* reaction ScCp3* + H* → ScCp2* + CpH* on Sc/Si-terminated ScSi(010) (axes c < a < b): harmonic transition-state theory on optB88-vdW//rev-vdW-DF2 (remark: the same calculation in rev-vdW-DF2 missed its lab check on barriers; an adsorbate's ring lies on the surface, and has nearly left its metal; the barrier may be far too high, as the path may not begin at the reactant's lowest pose; only an estimate, as no saddle converged) log10 k_fwd (s⁻¹ per site, unit coverages) at 200 °C 4.0, log10 k_fwd (s⁻¹ per site, unit coverages) at 300 °C 5.7, log10 k_fwd (s⁻¹ per site, unit coverages) at 400 °C 6.9
* shorted MIM capacitor with Ni(001) electrodes and a tetragonal (P42/nmc) Hf₀.₅Zr₀.₅O₂(100) dielectric, 8 cation planes thick, ordered alloy, clamped to the polar phase's lattice, pseudocubic indices, fourfold axis in the plane along the polar phase's long axis, fcc Ni strained to fit the film, abrupt single-domain model: PBEsol with a finer k-mesh on r2SCAN+rVV10 geometries (remark: the same calculation in HSE06 missed its lab check) mean electron SBH of the two contacts 1.05 eV, average p-type Schottky barrier height of the two interfaces 3.21 eV
* Si on Hf's site near the interface of HfO2/SiO2 on Si(001), 1.9 Å into the amorphous HfO2 from interface 3, the second interface of SiO2 with HfO2, at a site bonded to 6 O, Fermi level at the VBM of Si, against Si and hcp Hf: HISS (remark: one site in one model; a hybrid's energy for a metal is a doubtful reference; not checked against measurements) ΔHf (q = 0) 2.82 eV
* one additional Sn atom in an amorphous SiO₂ network carrying one OH group per six Si atoms, Fermi energy at midgap: DD-PBE0 on r2SCAN geometries (remark: not checked against measurements; the glass is a bond-switching model; no lower charge was tried) thermodynamically stable charge state 2 e
* first saddle point for aqueous F⁻ etching of the Si-N bond of Si(NH₂)₃-NH₂, modelling silicon nitride, 4 further explicit waters, etchant at 1 mol/L, associative path; at this point: Si-F forms: B3LYP-D4/C-PCM silicon–nitrogen separation along the bond to the leaving group 1.732 angstrom, magnitude of the imaginary vibrational frequency 142 cm^-1, Si···F distance for the bond being formed 2.251 angstrom, angle between the forming bond and the leaving-group bond 81 degrees
* C2H4 adsorbed on Si(100)-(2×1), with one F on each dimer atom, coverage 0.85 per nm², intact: ωB97M-V//r2SCAN+rVV10 (remark: not checked against measurements; at best metastable, as a reacted form is lower in r2SCAN+rVV10) binding energy to the surface (negative if bound) -0.22 eV
* clean m-HfO₂(001), O atom (in C4H10AlO; bonded to C and Al, and to Hf of the surface) of reacted AlMe2(OiPr) (split into C4H10AlO (on Hf and O) and CH3 (on Hf)), surface coverage 0.95 nm⁻²: r2SCAN on r2SCAN+rVV10 geometries (remark: the surface is metastable, as it has a lower form; other products may be lower) Bader charge on O in the ground state -1.35 e, net Bader charge of the core-ionized oxygen atom, core-hole charge included -0.80 e, change in adsorbate Bader electron population from the ground state to the core-hole state (overestimates electron transfer) 0.18
* bixbyite diindium trioxide, In-site Co, In site (S₆), charge +1, total moment 1 μB: DFT (PBEsol) (remark: sensitive to a small gap between the defect's levels) k_stretch(Co–O) for the 6 nearest O atoms 3.4 eV/Å²